DFT results

Task: estimate the DFT (LDA) result for Ga2Al2SiO8 in Cm (+1.5% biaxial strain in the (001) plane, other dimensions held).
Answer: hole mass (harmonic mean over directions) 3.474 m_e